DFT results

kinetic Monte Carlo on the mean of r2SCAN and BEEF-vdW gives O/Al(111) (10 L O₂ at 450 K) (remark: a bulk oxide is more stable) an oxygen coverage of 0.61 ML.
r2SCAN (our DFT code) predicts that O on Rh(111) under +3% strain has a O adsorption energy at 1/4 ML of -2.10 eV, a O adsorption energy from 1/4 to 1/2 ML of -1.68 eV and a upright O vibration at 1/4 ML of 443 cm⁻¹.
PET-MAD (a learned potential) predicts that oxygen on a monolayer of Rh on Pt(111), after 3 L of O2 at 350 K has an adsorption energy of the last O atoms of -2.59 eV and a mean O adsorption energy of -3.06 eV.
r2SCAN (VASP) gives O/Ti(0001) (10 L O₂ at 450 K) an adsorption energy of the last O atoms of -6.36 eV and a mean O adsorption energy of -6.32 eV.
PET-MAD (a learned potential) gives a Σ5 (310) boundary in tungsten containing a substitutional fluorine impurity at the expanded site a segregation energy per defect of -3.75 eV and an excess volume of 0.906 Å.
PET-MAD (a learned potential) gives Si hopping along Si⁴⁺-O-Si⁴⁺ in amorphous SiO2 with an oxygen vacancy (across 27: Si-O-Si 132°) at -5.0% strain a formation energy relative to the atom in crystalline Si of 2.67 eV and an energy change in the hop of -0.344 eV.
HSE06 (CP2K, on relaxed structures, mesh: 1) predicts that Mg migration in the +2 charge state along O-Si⁴⁺-O in a-SiO₂ (model A, around site 41, Si-O-Si angles 128° and 150°) has a formation energy relative to the atom in crystalline Si and a host with the same charge of -12.2 eV and an energy change in the hop of -0.00380 eV.
PET-MAD (a learned potential, unrelaxed) gives S for Si in the film (site 7, with 4 Ti, 2 Ge and 2 Si as neighbours) at a contact of amorphous Ti0.33(Si,Ge)0.67 on Si0.5Ge0.5, sample 4 a segregation energy from the bulk of -1.88 eV.
LDA (SIESTA, unrelaxed, minimal basis) predicts that a Σ5(310) grain boundary in Cu with S for its tight atom has a specific resistance of 0.75 fΩ m².
PET-MAD (a learned potential) predicts that O_ads on Ru(0001) covered with one monolayer of Pd and then dosed with 100 L of O₂ at 300 K has an adsorption energy of the last O atoms of -1.04 eV and a mean O adsorption energy of -1.34 eV.
r2SCAN (VASP, relaxed, k points: 4) predicts that a-Ti₀.₅₀Si₀.₅₀/Si (contact sample 22, dopant: Ga_Si, plane 2, site 3, NN: 4 Si) has a segregation energy from the bulk of -0.54 eV, a shift of the electron barrier of 0.369 eV and a volume added by the dopant of 1.89 Å³.
B3LYP-D4 (PySCF) predicts that the F₂(H₃SiO)Si-OH molecule has a Si-O bond energy of 5.727 eV and a reaction energy with an F atom of -1.121 eV.